Calculated properties

Within ωB97M-V//r²SCAN+rVV10, N₂O adsorbed on the α-quartz SiO₂ (0001) surface (9.7 geminal silanols nm⁻²) (molecular adsorption, coverage 0.70 nm⁻²) (remark: the same calculation in r2SCAN+rVV10 missed its lab check) is found to have an adsorption energy (negative if bound) of -0.24 eV.
pyridine adsorbed on Si(100)-(2×1), with one Cl on each dimer atom (coverage 0.85 per nm², intact) was studied in rev-vdW-DF2//r²SCAN+rVV10 (remark: not checked against measurements), where its adsorption energy (negative if bound) equals -0.27 eV.
Within rev-vdW-DF2, Si2H6 adsorbed on Si-terminated NbSi2(10-12) precovered with 5.2 I per nm² (1.53 nm² cell) (remark: this method missed its lab check on clean surfaces; the surface itself rearranges; an adsorbed state may be short-lived) is found to have an adsorption energy E_ads (negative = bound) of -0.44 eV.
B2H6 adsorbed on hydroxylated monoclinic HfO2(-111), with 2.3 terminal OH and 2.3 bridging OH per nm² (coverage 0.76 per nm², intact) was studied in ωB97M-V//r²SCAN+rVV10 (remark: not checked against measurements; at best metastable, as a reacted form is lower in r2SCAN+rVV10), where its adsorption energy (negative if bound) equals -0.58 eV.
[Al(CH₃CH(CH₂)CH₃)2(Me-amd)] adsorbed on a (111)-oriented Al₃Sc substrate with a mixed Al/Sc terminating layer (Me-amd: N,N'-dimethylacetamidinate) was studied in optB88-vdW//rev-vdW-DF2 (remark: the same calculation in rev-vdW-DF2 missed its lab check), where its adsorption energy E_ads (negative = bound) equals -1.71 eV and its formation energy relative to Al(s), CH₄(g), NH₃(g) and H₂(g) equals 6.39 eV.
WCl₅/W(110) was studied in r²SCAN+rVV10//rev-vdW-DF2 (remark: the same calculation in rev-vdW-DF2 missed its lab check; some starts fell apart, so it may be short-lived), where its adsorption energy E_ads (negative = bound) equals -6.14 eV and its formation energy relative to W(s), HCl(g) and H₂(g) equals -6.90 eV.
Within vdW-DF2, SiH3(NiPr2) adsorbed on TiN(111), with a full layer of O in the places of the next N, and H on one O in three (coverage 1.08 per nm², intact) (remark: not checked against measurements; an idealized termination) is found to have an adsorption energy (negative if bound) of -0.78 eV.
Within r²SCAN+rVV10, atomic Br adsorbed on bare α-Al2O3(0001) (coverage 0.73 per nm²) (remark: not checked against measurements) is found to have an adsorption energy (negative if bound) of -1.41 eV and an adsorption energy with respect to 1/2 Br₂(g) of -0.24 eV.